Calculated properties

Within HSEsol, La3YRu4Pb4Si4 [Cm] is found to have a volume of 21.3 Å³/atom.